{"formula": "bare monoclinic ZrO2(001)", "case": "ordered monolayer of the carboxylic acid C11H5F17O2 (R-COOH → RCOO* + H*, R = 1H,1H,2H,2H-perfluorodecyl, H* on a surface anion)", "xc": "BEEF-vdW on rev-vdW-DF2 geometries", "remark": "not checked against measurements; the surface may rebuild to a lower form; a small difference, which magnifies errors; at one density or more, includes a rearrangement of the surface", "ΔE_rxn per additional molecule for a coverage change from 1.86 to 2.48 nm⁻² (exothermic if negative) [eV]": -2.6, "ΔE_rxn per additional molecule for a coverage change from 2.48 to 3.73 nm⁻² (exothermic if negative) [eV]": -2.0}
{"formula": "bare (1-102) surface of α-Al2O3", "case": "ordered monolayer of the thiol C12H26S (R-SH → RS* + H*, R = dodecyl, H* on a surface anion)", "xc": "optB88-vdW on rev-vdW-DF2 geometries", "remark": "not checked against measurements; a small difference, which magnifies errors", "ΔE_rxn per additional molecule for a coverage change from 2.74 to 4.11 nm⁻² (exothermic if negative) [eV]": -3.3}